## C22H19CuN3O5S [#1]
r2SCAN+rVV10 results
volume: 9.5 Å³ per atom

## iridium [#166]
DFT (r2SCAN) results
resistivity times mean free path along worst axis: 5.67 ×10⁻¹⁶ Ω m²

## PtCoFe [#107]
DFT (r2SCAN) results
formation energy: -0.20 eV per atom

## ZnNi4Y2As3 [#115]
DFT (r2SCAN) results
nearest neighbours (Ni–As): 2.29 Å
nearest neighbours (Ni–Zn): 2.37 Å
nearest neighbours (Y–As): 3.03 Å